Calculations on ordered AgGe₀.₅Si₀.₅S₂ (space group Fmm2) with PET-OMat-S (machine-learned potential) yield an E_form of -0.3 eV/atom.
Calculations on BaSr5SSe3Te2 (space group Cm) (-1.6% uniaxial strain along [100]) with HSE06 hybrid DFT yield a softest optical mode frequency at q = 0 (negative if unstable) of 49.71 cm-1.